Computed values

Q: What does DFT-PBE give for a neutral selenium antisite on the titanium site (SeTi) in a sheet of TiSe2 (36-atom supercell) (remark: doubtful)?
A: The work function φ is 5.17 eV.

Task: estimate the DFT-PBEsol result for chalcopyrite CuInSe2 (space group I-42d).
Answer: a-axis lattice constant 5.773 Å and c-axis length 11.58 Å
As measured, CuInSe2 (I-42d) has a = 5.785, c = 11.56 Å (chalcopyrite, 298 K).

Task: estimate the rSCAN result for a (100)-oriented LiFeP surface (space group P4/nmm) (9.1 Å slab) (remark: doubtful).
Answer: electronic DOS in a window of about ±0.2 eV centered on the Fermi energy 0.551 states/eV per atom

Q: What does PBE0@PBE give for a phosphorus atom occupying a sulfur lattice site (PS) (next to 1 Ca and 3 Cd) in CdHgCa2S4 (space group P3m1) (sublattice concentration 1/16)?
A: The computed E_LUMO − E_HOMO is 1.842 eV, the M_tot per cell is 1 Bohr magnetons and the maximum site-projected spin moment is 0.272 Bohr magnetons.

Task: estimate the DFT-PBEsol result for the (11-20) surface of AgCuAl (space group P3m1) (7.0 Å film).
Answer: specific surface energy 1.21 J/m^2

Task: estimate the DFT-PBE result for a (001) slab of FeCo3 (~8 Å slab cut parallel to {111} of the cubic parent structure, with Al occupying the outermost Fe sites).
Answer: net magnetic moment μ 1.02 μB/atom

Q: What does DFT (LDA) give for a neutral vacant silicon site (VSi) (site 2 of 5) in GeSi5 (space group Cmc21) (36-atom supercell) (remark: doubtful: the moment doesn't fit the electron count, so bands are partly filled on this k-mesh)?
A: The M_tot per cell is 0.642 Bohr magnetons and the maximum site-projected spin moment is 0.426 Bohr magnetons.

Q: What does DFT-r2SCAN give for CoNi (space group R-3m)?
A: The electronic DOS in a window of about ±0.4 eV centered on the Fermi energy is 1.002 states/eV per atom, the spin polarisation of the electronic states near the Fermi level is -75.82 % and the maximum site-projected spin moment is 1.905 Bohr magnetons.
In experiments on CoNi (Fm-3m), the ordered moment is 1.8 μB (for Co, neutron diffraction).